Mo2CSi (space group Imm2, No. 44) was studied in r2SCAN meta-GGA, where its ρ_calc equals 8.051 g cm⁻³, its nearest-neighbor distance averaged over all atoms equals 2.157 angstrom, its cell length a equals 2.983 angstrom, its length of lattice vector b equals 7.028 angstrom, its lattice parameter c equals 4.564 angstrom and its mean distance between the molybdenum site and the 2 closest atoms equals 2.310 angstrom.
Within HISS, Al3Ga2Sb2As3 (space group Cm) (+0.5% biaxial strain in the (001) plane) is found to have a calculated minimum direct band gap of 1.918 eV, a strain-induced change in total energy of 0.533 meV per atom and an avg. in-plane stress (+ = tension) of 0.679 GPa.
Tl3SO4F (space group P-43m) was studied in HSE06 hybrid DFT, where its volume per atom equals 20.0 A^3/atom.
Al2S2Se (space group Cc, No. 9) was studied in r2SCAN meta-GGA, where its harmonic mean of the directional hole effective masses equals 1.645 m₀.
PtPd2Au (space group P4/mmm) was studied in HSE06 hybrid DFT (remark: without LO-TO splitting), where its highest-frequency Γ mode without LO–TO splitting equals 202 cm^-1.
LaTi2InC (space group P4/mmm, No. 123) (keeping the LaTi2AlC lattice) was studied in r2SCAN meta-GGA, where its frequency of the lowest Γ-point optical mode (negative values denote imaginary frequencies) equals -59.60 cm^-1.
Within HSE06 hybrid DFT, AuAgInSn3 (space group Pmm2, No. 25) is found to have a calculated energy band gap of 0.00 eV.
B2Cl3I3 (space group P-6, No. 174) (under 1.5 GPa pressure) was studied in rVV10, where its calculated energy band gap equals 2.32 eV.
Ag2CuTaTe4 (space group P-42m, No. 111) was studied in DFT (PBEsol), where its second-order elastic constant C13 equals 14.50 GPa, its second-order elastic constant C33 equals 52.36 GPa, its second-order elastic constant C44 equals 13.87 GPa, its νH equals 0.267, its longitudinal wave velocity of the polycrystalline aggregate equals 2.558 km/s and its speed of sound (shear waves, polycrystal) equals 1.442 km/s.
Within DFT-LDA, Ru2CuPtO8 (space group Immm, No. 71) is found to have a formation energy of -1.17 eV per atom.
Hf2CO (space group P4/nmm) was studied in GAM, where its density of states within about 0.2 eV of the Fermi energy equals 0.371 states/eV per atom, its G_VRH equals 103.8 GPa, its Young's modulus (Voigt–Reuss–Hill average) equals 263.7 GPa, its second-order elastic constant C11 equals 366.6 GPa, its second-order elastic constant C12 equals 164.0 GPa and its second-order elastic constant C13 equals 78.96 GPa.
Within DFT (PBEsol), CaCdHf2O6 (space group Imm2, No. 44) is found to have a calculated energy band gap of 2.84 eV.